DFT results

With DFT-PBE, we obtain for Sc3Hf in #221 a mass per unit volume of 5.50 g cm⁻³, an energy above the lowest-energy combination of other phases of 77 meV atom⁻¹, an atomization energy per atom of 4.62 eV per atom and a D(EF) of 1.71 per eV per atom.

Calculations on vanadium diselenide in #164 with DFT-PBE yield a ΔEf of -0.7 eV per atom.

With r2SCAN, harmonic, we obtain for LiGeCl3 in #173 a r2SCAN frequency of the lowest optical mode at Γ (negative values denote imaginary frequencies) of 59 cm⁻¹, a r2SCAN maximum zone-center phonon frequency without the nonanalytic correction of 350 cm⁻¹, an ω_min at cell-doubling q-points (r2SCAN, negative if imaginary) of 19 cm⁻¹, a maximum phonon energy ħω_max (r²SCAN) of 350 cm⁻¹, a ⟨ωph⟩ (r2SCAN) of 155 cm⁻¹ and an upper-to-lower edge frequency ratio of the lowest phonon band gap (r2SCAN, 1 if no gap) of 1.09.

With HSEsol, we obtain for RaBaTi2Se6 in #26 (no spin) a cell volume per atom of 26 Å³/atom.